compound; symmetry; case; functional; remark; threshold defect concentration (lowering the lattice thermal conductivity at 300 K by 10%) [cm⁻³]; threshold defect concentration (lowering the lattice thermal conductivity at 300 K by 50%) [cm⁻³]
3C-carborundum; F-43m, #216; Cl incorporated on the C sublattice, charge +2, 1 unpaired electron, no free-carrier scattering; PBEsol (partly with r2SCAN force constants) + T-matrix and Boltzmann transport; "the same calculation in r2SCAN missed its lab check on dopants that give free carriers; the defect's scattering is probably a little low; leaves out scattering by the defect's spin or reorientation; may not be converged in the phonon mesh; from a small supercell, whose images affect the defect strongly"; 3.9e+18; 8e+19